Computed values

r²SCAN+rVV10 predicts that the (112) face of tetragonal ordered Mg0.5Zn0.5S (P-4m2, #115) has a surface energy σ of 0.72 J m⁻².
r²SCAN gives the (11-23) face of rhombohedral Cd2Al2O5 (R3m, #160) a surface energy σ of 0.52 J m⁻².